Calculated properties

r2SCAN+DMFT at 600 K with no U on the anions predicts that CaV4O10 (Pmm2) has an E(α = 5 μm⁻¹) in DMFT (insulator) of 3.1 eV, a solar absorptance αs of a 200 nm thick film (DMFT) of 28 %, an α_DMFT(λ = 633 nm) of 1.9 per μm and a reflectivity at 633 nm (DMFT) of 15 %.
PBEsol+DMFT at 600 K with no U on the anions gives Fe2 K3 O4 (Fdd2) an E(α = 5 μm⁻¹) in DMFT (insulator) of 3.1 eV, an α_DMFT(λ = 633 nm) of 1.2 per μm, a reflectivity at 633 nm (DMFT) of 10 % and an α_sol (200 nm insulator film, DMFT) of 20 %.
PBEsol+DMFT at 600 K with no U on the anions gives Fe2Pt2O7 (P21/c) an E(α = 5 μm⁻¹) in DMFT (insulator) of 1.3 eV, an α_DMFT(λ = 633 nm) of 15.9 per μm, a reflectivity at 633 nm (DMFT) of 30 %, a paramagnetic band gap in the DMFT optical calculation of 0.7 eV and a solar absorptance αs of a 200 nm thick film (DMFT) of 73 %.
r2SCAN+DMFT at 600 K with no U on the anions predicts that Co1 Cs1 S3 Tm1 (Cmcm) (remark: 4f levels left out) has an E(α = 5 μm⁻¹) in DMFT (insulator) of 2.5 eV, an α_sol (200 nm insulator film, DMFT) of 27 %, an α_DMFT(λ = 633 nm) of 1.6 per μm, a reflectivity at 633 nm (DMFT) of 18 % and a paramagnetic band gap in the DMFT optical calculation of 1.5 eV.
PBEsol+DMFT at 600 K with no U on the anions gives As2 Co2 O8 Sr1 (P-1) an E(α = 5 μm⁻¹) in DMFT (insulator) of 4.0 eV, an α_DMFT(λ = 633 nm) of 0.0 per μm, a reflectivity at 633 nm (DMFT) of 10 %, a paramagnetic band gap in the DMFT optical calculation of 2.2 eV and a solar absorptance αs of a 200 nm thick film (DMFT) of 2 %.
r2SCAN+DMFT at 600 K with no U on the anions gives Ca1 O9 V4 (P4/n) an E(α = 5 μm⁻¹) in DMFT (insulator) of 1.7 eV, an α_sol (200 nm insulator film, DMFT) of 38 %, an α_DMFT(λ = 633 nm) of 4.4 per μm, a reflectivity at 633 nm (DMFT) of 14 % and a paramagnetic band gap in the DMFT optical calculation of 1.4 eV.
PBEsol+DMFT at 600 K with no U on the anions predicts that Pr2Fe2O3S2 (I4/mmm) (remark: 4f levels left out) has an E(α = 5 μm⁻¹) in DMFT (insulator) of 2.8 eV, an α_DMFT(λ = 633 nm) of 0.9 per μm, a reflectivity at 633 nm (DMFT) of 21 %, a paramagnetic band gap in the DMFT optical calculation of 1.5 eV and a solar absorptance αs of a 200 nm thick film (DMFT) of 22 %.
r2SCAN+DMFT at 600 K with no U on the anions gives Nb6V3O11 (P1) an E(α = 5 μm⁻¹) in DMFT (insulator) of 1.4 eV, an α_sol (200 nm insulator film, DMFT) of 70 %, an α_DMFT(λ = 633 nm) of 17.5 per μm and a reflectivity at 633 nm (DMFT) of 38 %.
r2SCAN+DMFT at 600 K with no U on the anions gives vanadium(II) oxide (VO) (C2/m) an E(α = 5 μm⁻¹) in DMFT (insulator) of 1.5 eV, a solar absorptance αs of a 200 nm thick film (DMFT) of 63 %, an α_DMFT(λ = 633 nm) of 8.7 per μm and a reflectivity at 633 nm (DMFT) of 23 %.
r2SCAN+DMFT at 600 K with no U on the anions gives O5 Ti2 Y1 (Pmn21) an E(α = 5 μm⁻¹) in DMFT (insulator) of 5.2 eV, an α_sol (200 nm insulator film, DMFT) of 32 %, an α_DMFT(λ = 633 nm) of 3.7 per μm, a reflectivity at 633 nm (DMFT) of 12 % and a paramagnetic band gap in the DMFT optical calculation of 1.2 eV.